DFT results

Formula; Symmetry; Functional; Remark; Energy of mixing ΔE_mix (reference states: Rh₅NiAl₆ and Co₅NiAl₆, both in space group Immm) [meV per atom]
orthorhombic Co₃Rh₂NiAl₆; Immm; r2SCAN; doubtful: it includes the strain energy of another functional's geometry; 27.59